Computed values

MoTe2, sheet, +2% uniaxial strain in its plane, at right angles to a shortest lattice vector by PBEsol → theoretical band gap 0.00 eV
HfTiO4 (P2_1/m, monoclinic) by r2SCAN → theoretical band gap 3.24 eV [lab value: HfTiO4 (orthorhombic, Pbcn): optical gap 3.42 eV (film, as deposited, indirect allowed transition, XPS Hf:Ti 0.48:0.52, optical absorption)]
YCo4Si (P-6m2) by PBE → theoretical band gap 0.00 eV
FeNiB (Fmmm, orthorhombic), -2% biaxial strain in the (010) plane by PBE → theoretical band gap 0.00 eV